ruthenium at the Σ27 (115)[1-10] symmetric tilt boundary in face-centered cubic copper (Γ = 1/1.00 atoms/nm²) was studied in RPBE (remark: only its sign in r2SCAN was checked against measurements), where its Rice-Wang change in the work of separation per solute atom (negative if embrittling) (solute at its most stable site on either fracture surface) equals 0.08 eV. Within RPBE, the Ti atom at the [1-100]-axis symmetric tilt grain boundary on the (11-23) plane of hcp Ru (Γ = 1/0.83 atoms/nm²) (remark: only its sign in r2SCAN was checked against measurements) is found to have a Rice-Wang change in the work of separation per solute atom (negative if embrittling) (solute at its most stable site on either fracture surface) of 0.14 eV. Within PBEsol, sulfur at the Σ5 (310)[001] symmetric tilt grain boundary in bcc molybdenum (Γ = 1/0.78 atoms/nm²) (remark: only its sign in r2SCAN was checked against measurements) is found to have a Rice-Wang change in the work of separation per solute atom (negative if embrittling) (solute at its most stable site on either fracture surface) of -2.28 eV. Within RPBE, Mg at the coincidence interface of Cu(111) with Ru(0001) (one solute atom per 0.72 nm², matched at 13:12 surface cells, rotated by 16.1°, Ru strained by -2.7% and -2.7%) (remark: the same calculation in r2SCAN missed its lab check; an idealized interface, with no sites tried inside the Ru; the conductor would break within itself first) is found to have a Rice-Wang change in the work of separation per solute atom (negative if embrittling) (solute on the Ru fracture surface) of -0.12 eV. Cu segregant at the Ta-terminated Rh(111)/WC-type TaN(0001) coincidence interface (one solute per 1.00 nm² of interface, lattice-matched at 16:13 surface cells with a 13.9° twist, mismatch strain of 1.5% and 1.5% taken up by TaN) was studied in RPBE (remark: the same calculation in r2SCAN missed its lab check; an idealized interface, with no sites tried inside the TaN; the conductor would break within itself first), where its Rice-Wang change in the work of separation per solute atom (negative if embrittling) (solute on the TaN fracture surface) equals -0.49 eV. Within r²SCAN, interstitial H at the Σ3 (112)[1-10] symmetric tilt grain boundary in CsCl-type NiAl (one solute atom per 0.80 nm²) (remark: not checked against measurements) is found to have a Rice-Wang change in the work of separation per solute atom (negative if embrittling) (solute at its most stable site on either fracture surface) of -1.03 eV, a change in the work of separation per area (solute at its most stable site on either fracture surface) of -0.21 J/m² and a free-surface segregation energy from an interstitial site in bulk NiAl (negative if bound) (solute at its most stable site on either fracture surface) of -1.39 eV. interstitial C at the Σ3 (112)[1-10] symmetric tilt grain boundary in L12 Al3Sc (Γ = 1/1.64 atoms/nm²) was studied in RPBE (remark: not checked against measurements; the cut leaves faces that lie above the crystal's plain ones), where its Rice-Wang change in the work of separation per solute atom (negative if embrittling) (solute at its most stable site on either fracture surface) equals -0.26 eV. H solute atom at the [1-10]-axis Σ11 symmetric tilt CSL boundary on the (113) plane of fcc Ir (Γ = 1/0.86 atoms/nm²) was studied in r²SCAN (remark: only its sign was checked against measurements), where its Rice-Wang change in the work of separation per solute atom (negative if embrittling) (solute left where the cleavage finds it) equals -1.33 eV and its change in the work of separation per area (solute left where the cleavage finds it) equals -0.25 J/m². Within PBEsol, interstitial B at the Σ3 (111)[1-10] symmetric tilt grain boundary in CsCl-type RhAl (one solute atom per 0.61 nm²) (remark: not checked against measurements; the fracture surfaces are metastable) is found to have a Rice-Wang change in the work of separation per solute atom (negative if embrittling) (solute at its most stable site on either fracture surface) of -1.00 eV. Within PBEsol, S substituting for W at the coincidence interface of tetragonal WSi2(110) with Si-terminated 3C-SiC(111) (one solute per 0.71 nm² of interface, lattice-matched at 4:9 surface cells with a 0.2° twist, mismatch strain of -1.7% and -2.5% taken up by SiC) (remark: the same calculation in r2SCAN missed its lab check; an idealized interface, with no sites tried inside the SiC; includes a transfer of charge that parted faces wouldn't have) is found to have a Rice-Wang change in the work of separation per solute atom (negative if embrittling) (solute on the SiC fracture surface) of -3.29 eV. the P_Co substitution at the CSL Σ5 (310)[001] symmetric tilt boundary in CaF2-structured CoSi2 (Γ = 1/0.89 atoms/nm²) was studied in PBEsol (remark: not checked against measurements; the fracture surfaces are metastable), where its Rice-Wang change in the work of separation per solute atom (negative if embrittling) (solute left where the cleavage finds it) equals -1.44 eV. Within RPBE, substitutional Cl on Si sites at the (111) twin boundary of MnP-type NiSi (Γ = 1/1.14 atoms/nm²) (remark: not checked against measurements; the cut leaves faces that lie above the crystal's plain ones) is found to have a Rice-Wang change in the work of separation per solute atom (negative if embrittling) (solute at its most stable site on either fracture surface) of -3.56 eV.